DFT results

With MACE-MPA-0 (machine-learned potential), we obtain for Ag₂AuIn [Imm2] a mixing energy relative to Ag₃In and Au₃In in the I4/mmm structure of -34.06 meV atom⁻¹.